First-principles data

Within MEAM (force field), PdAl2 (Fm-3m) ((110) biaxial strain, ε = -0.5%) is found to have an E_strain of 0.283 meV per atom and an average in-plane normal stress (+ tensile, − compressive) of -0.592 GPa. Sr2Cr2O5 (Pmmm) was studied in DFT (PBEsol), where its heat of formation equals -2.38 eV atom⁻¹.